Simulation summary

PET-OMat-S (machine-learned potential) run on Sn6AuNi3 in C2/m, no. 12 finished: volume = 20 Å³ per atom
HSEsol run on Mg2HgZnSe2S2 in C2 finished: volume = 24 Å³ per atom
PBEsol run on NiCo2Mo in I-4m2, no. 119 finished: volume = 11 Å³ per atom
HSE06 run on niobium(III) oxide (Nb2O3) in R-3, no. 148 finished: volume = 13 Å³ per atom